Computed values

low-cristobalite SiO2 (101) facet terminated by single silanols at 4.9/nm², C atom (in C2H5F4W; bonded to 2 H, C and W) of the adsorbed product of the step O-WF5* + BEt3 → O-WEtF4* + BEt2F (earlier: WF6 binds at O-H and loses F as HF), at a coverage of 0.61/nm² / HSE06 ΔSCF on r²SCAN+rVV10 geometries (remark: not checked against measurements; the product may have lower forms) / core-level C 1s binding-energy shift (relative to C bonded to 3 H and C in gaseous BEt3): -0.20 eV